Simulation summary

Q: What does HSE06 ΔSCF on r²SCAN+rVV10 geometries give for an F atom (bonded to W; one of 2 alike) of intact adsorbed WF6 on bare monoclinic HfO2(001) (coverage 0.95 per nm²) (remark: not checked against measurements; the surface is metastable, as it has a lower form; at best metastable, as a reacted form is lower; a bond of the surface opens; less sure, as electrons probably drifted into a level that the hole pulls down)?
A: The F 1s core-level shift (CLS) from the line of F bound to W in gas-phase WF$_{6}$ is -1.40 eV.

Q: What does PBEsol ΔSCF on r²SCAN+rVV10 geometries give for an F atom (in a molecule with no bond to the surface; bonded to C; one of 6 alike) of intact adsorbed hexafluoroacetylacetone (enol) on hydroxyl-covered (0001) face of alpha-Al$_{2}$O$_{3}$ bearing 15.3 bridged OH groups per square nanometre (adsorption density 0.73 nm⁻²) (remark: not checked against measurements; at best metastable, as a reacted form is lower; less sure, as electrons probably drifted into a level that the hole pulls down)?
A: The F 1s chemical shift relative to F bonded to C in gas-phase Hhfac, mean over 6 alike atoms is -1.06 eV.